{"compound": "TaN(100) [Fm-3m] on top of RbCaF3(100) [Pm-3m]", "method": "r2SCAN+rVV10", "remark": "this method failed a lab check: work of separation", "work of separation [J/m²]": 1.36}
{"compound": "In(101) [I4/mmm] on TaVO5(100) [Pnma]", "method": "r2SCAN+rVV10 with HSE06 band edges", "remark": "this method failed a lab check: a barrier's change between two metals on one substrate", "electron barrier [eV]": 0.0129, "hole barrier [eV]": 3.48}
{"compound": "HfSi(001) [Pnma] on top of LiH(100) [Fm-3m]", "method": "r2SCAN+rVV10", "shortest distance across [Å]": 1.92, "interface dipole [eV]": 1.19}
{"compound": "F-43m GaP(100) on I-4 Cu2ZnSnS4(100)", "method": "r2SCAN+rVV10", "shortest distance across [Å]": 2.22}
{"compound": "I41/a HfGeO4(001) on F-43m CdTe(100)", "method": "r2SCAN+rVV10 with HSE06 band edges", "valence offset (film less substrate) [eV]": -3.93, "conduction offset (film less substrate) [eV]": 1.02}
{"compound": "Ru(10-11) [P6_3/mmc] on top of ZrO2(001) [P4_2/nmc], fit 2", "method": "r2SCAN+rVV10", "shortest distance across [Å]": 2.00, "interface dipole [eV]": 0.400}
{"compound": "β-Al0.25In0.25Ga1.5O3/β-Al0.5In0.5GaO3, pseudomorphic on β-Ga2O3(001)", "method": "a dielectric-dependent hybrid with spin–orbit coupling", "electron barrier from the first layer into the second [eV]": -0.0290, "calculated first layer's gap [eV]": 5.04, "calculated second layer's gap [eV]": 4.81}
{"compound": "ZnGaAlTiN4", "space_group": "Pc", "method": "r2SCAN", "volume [Å³ per atom]": 11.4}
{"compound": "WSe2(0001) [P6_3/mmc] on top of AlInP2(001) [P-4m2] [zincblende (100)], fit 4", "method": "r2SCAN+rVV10", "work of separation [J/m²]": 0.342, "shortest distance across [Å]": 3.01, "interface dipole [eV]": -0.364}
{"compound": "Ge(111) [Fd-3m] on top of MgAl2C2(0001) [P-3m1]", "method": "r2SCAN+rVV10", "work of separation [J/m²]": 1.52, "shortest distance across [Å]": 2.04, "interface dipole [eV]": 1.80}
{"compound": "PaLiN2", "space_group": "#10", "method": "r2SCAN", "energy of formation [eV per atom]": -1.46}
{"compound": "Al(100) [Fm-3m] on top of SnSe(010) [Cmcm]", "method": "r2SCAN+rVV10", "shortest distance across [Å]": 2.94, "interface dipole [eV]": 0.219}
{"compound": "Fm-3m NaCl(110) on P21/c LaTaO4(001), fit 2", "method": "r2SCAN+rVV10 with HSE06 band edges", "valence offset (film less substrate) [eV]": -0.403, "conduction offset (film less substrate) [eV]": 1.28}
{"compound": "TaO2(100) [P4_2/mnm] on top of Al2O3(0001) [R-3c]", "method": "r2SCAN+rVV10", "remark": "this method failed a lab check: work of separation", "work of separation [J/m²]": 0.797}
{"compound": "BaTiO3(100) [P4mm]/InSe(0001) [P6_3/mmc] heterostructure", "method": "r2SCAN+rVV10 with HSE06 band edges", "valence offset (film less substrate) [eV]": -1.55, "conduction offset (film less substrate) [eV]": 0.617}
{"compound": "I4/mmm In(110) on P-3m1 Rb2PtC2(10-10)", "method": "r2SCAN+rVV10 with HSE06 band edges", "remark": "this method failed a lab check: a barrier's change between two metals on one substrate", "electron barrier [eV]": 1.16, "hole barrier [eV]": 0.324}
{"compound": "InGaAs (50% In)/GaAsSb (56.25% Sb), pseudomorphic on InP(001)", "method": "HSE06 with spin–orbit coupling", "electron barrier from the first layer into the second [eV]": 0.470, "hole barrier from the first layer into the second [eV]": -0.429, "calculated first layer's gap [eV]": 0.652, "calculated second layer's gap [eV]": 0.693}
{"compound": "Pt(111) [Fm-3m] on top of Cu3Al(001) [Pmmn], fit 2", "method": "r2SCAN+rVV10", "work of separation [J/m²]": 4.03, "shortest distance across [Å]": 2.35, "contact potential [eV]": 1.35}
{"compound": "CuI(110) [F-43m] on top of HfO2(110) [Fm-3m]", "method": "r2SCAN+rVV10", "work of separation [J/m²]": 0.657, "shortest distance across [Å]": 1.91, "interface dipole [eV]": 2.30}
{"compound": "Sb(0001)–β-gallia-type Ga2O3(100) interface", "method": "r2SCAN+rVV10", "remark": "this method failed a lab check: a work of adhesion's change between two substrates", "work of separation [J/m²]": 0.320, "work of adhesion (at most twice the metal's surface energy) [J/m²]": 0.320, "contact angle [degrees]": 86.3}
{"compound": "Ti3MgN", "space_group": "#221", "method": "r2SCAN", "density [g/cm³]": 4.14, "energy above competing phases [meV/atom]": 97, "cohesive energy [eV/atom]": 4.89, "states at Fermi level [per eV per atom]": 0.59}
{"compound": "Ti5Te4(110) [I4/m] on GeO2(100) [P4_2/mnm]", "method": "r2SCAN+rVV10 with HSE06 band edges", "remark": "this method failed a lab check: a barrier's change between two metals on one substrate", "electron barrier [eV]": -0.0325, "hole barrier [eV]": 3.78}
{"compound": "Os in contact with In2AsP(001)", "method": "r2SCAN", "interface energy [J/m²]": 1.51}
{"compound": "CaF2(111) [Fm-3m]/GaSe(0001) [P-6m2] heterostructure", "method": "r2SCAN+rVV10 with HSE06 band edges", "valence offset (film less substrate) [eV]": -4.03, "conduction offset (film less substrate) [eV]": 3.68}